crystal; symmetry; theory; result
MgICl; P-3m1; r²SCAN+rVV10; energy of formation -1.65 eV/atom
orthorhombic SnTlBr3; Cmcm; r²SCAN+rVV10; energy of formation -0.88 eV/atom
LaTbNi2Si4; Amm2; r²SCAN; "density 6.29 g/cm³; energy above competing phases 146 meV/atom; states at Fermi level 0.48 per eV per atom"
BaAu; I41/amd; GGA-PBE; energy of formation -0.73 eV/atom